First-principles data

r2SCAN + a Boltzmann size-effect model predicts that tetragonal Sc₂RuIn (P4/mmm, #123) (J ∥ [11̄0] on (110), single crystal, Fuchs-Sondheimer-type diffuse surfaces with p = 0) (remark: not checked against measurements; its bulk resistivity comes from a calculation that missed its lab check) has a square-wire resistivity at 295 K (5 nm wide) of 71.8 μΩ cm, a square-wire resistivity at 295 K (10 nm wide) of 44.4 μΩ cm and a square-wire resistivity at 295 K (20 nm wide) of 30.4 μΩ cm.

CCSD(T)//ωB97X-D3(BJ) predicts that dissociative electron ionisation of an isolated Ir(OH)₂ molecule into Ir(OH)⁺, neutral OH and 2 outgoing electrons (remark: not checked against measurements; a ground state's spin is unsure) has a thermochemical threshold energy at 0 K of 12.77 eV.